Simulation summary

* Ba2PbO4 (barium orthoplumbate) [Cmce, no. 64], (001) surface plane: r2SCAN specific surface energy 0.8 J m-2
* LiMg4Be6AlH24 [Cm, no. 8]: HSE06 calculated band gap E_g 5.6 eV